Calculated properties

r2SCAN meta-GGA run on CuPd2In3 (P-3m1) finished: formation enthalpy = -0.36 eV per atom
DFT (PBEsol) run on cubic ordered VGe0.25Sn0.75 (P-43m, No. 215) (remark: not the ground state) finished: cell volume per atom = 25.9 Å³ per atom
optB88-vdW run on rhombohedral BaCu2In (R-3m, No. 166) finished: N(E) within ~0.2 eV of E_F = 0.605 states/eV per atom, average v_F = 5.015 10⁵ m/s
r2SCAN meta-GGA run on trigonal ordered Sn1.5Si1.5Pb (P3m1, No. 156), (10-10)-plane biaxial strain: +1% finished: E_strained − E_unstrained = 2.063 meV atom⁻¹, mean biaxial stress (tension positive) = 1.063 GPa
PET-OMat-S (machine-learned potential) run on monoclinic SrCaMgS3 (C2/c, No. 15) finished: formation enthalpy = -1.85 eV per atom
MACE-MPA-0 (machine-learned potential) run on monoclinic Li2InAlSe2S2 (C2, No. 5) finished: bulk modulus = 36 GPa
DFT (PBEsol) run on tetragonal cadmium diarsenide (I4_122, No. 98), [110] axis strained uniaxially by -2.25% finished: E_strained − E_unstrained = 2.438 meV atom⁻¹, σ (uniaxial, tension positive) = -1.413 GPa
DFT (PBEsol) run on tetragonal Ir2AuZn3 (P4/mmm, No. 123) finished: ρ_0λ within the basal plane = 11.27 10⁻¹⁶ Ω m², ρ_0λ along c = 20.66 10⁻¹⁶ Ω m², ν (Hill average) = 0.350
DFT-LDA run on ScZn2SbS3O3 (P1) finished: electron effective mass = 1.25 mₑ
r2SCAN meta-GGA run on rhombohedral magnesium cyanamide (R-3m, No. 166) finished: cell volume per atom = 7.2 Å³ per atom
DFT (PBEsol) run on tetragonal ordered InP0.2As0.8 (I-4, No. 82) (remark: without LO-TO splitting) finished: highest Γ-point phonon frequency = 304 cm-1
WC run on K3Tl2InI6 (Cm) finished: electron effective mass = 0.35 mₑ